Computed values

## CaCu2SiSe3Te (space group Cm)
DFT-LDA results
direction-averaged hole mass mh (harmonic mean): 0.542 m_0

## MoO2Cl2 (space group Cc)
r²SCAN+rVV10 results
direction-averaged hole mass mh (harmonic mean): 2.233 m_0

## CsKAgSb (cesium potassium silver antimonide) (space group Ama2)
HSE06 hybrid DFT results
remark: doubtful
direction-averaged hole mass mh (harmonic mean): 1.557 m_0

## K4Ba4Hg4BiSb3 (space group P-43m)
GGA-PBEsol results
direction-averaged hole mass mh (harmonic mean): 0.287 m_0
Hill shear modulus: 15.49 GPa
Young's modulus (Voigt–Reuss–Hill average): 38.69 GPa
ω_max(Γ) of the simulation cell: 131.8 cm^-1
mixing energy relative to KBaHgBi and KBaHgSb in the F-43m structure: 0.085 meV per atom
νH: 0.249